DFT results

At the PBEsol level, a (100) slab of PbCd2S3 (lead cadmium sulfide) in Imm2, #44 (4.2 Å film) shows a calculated smallest valence-to-conduction band gap at the same k-point of 2.462 eV.
At the PET-OMat-S (machine-learned potential) level, MoMn intermetallic in Cmmm, #65 shows a formation energy of 0.10 eV atom⁻¹.